First-principles data

vdW-DF2 predicts that HfZrN₂ in P6̄m2 (started as P3m1) has a calculated band gap of 0.0 eV.
Experimentally, Ni3Fe (phase not stated) has a Debye temperature of 400 K (calorimetric, approximate value, specific heat). EAM (force field) gives Ni₃Fe in Pmmm an elastic Debye temperature of 551.8 K.
HSE06 predicts that LiAgIn₂Se₄ in I4̄ has a bulk modulus of 39 GPa.
HSE06+D3 predicts that C₂H₆IP in Pbca has a density of 2.215 g/cm³, a mean distance to the nearest neighbour of 1.303 Å, a lattice constant a of 6.469 Å, a lattice constant b of 11.43 Å, a lattice constant c of 15.25 Å and a mean distance from the P site to its 2 nearest neighbours of 1.827 Å.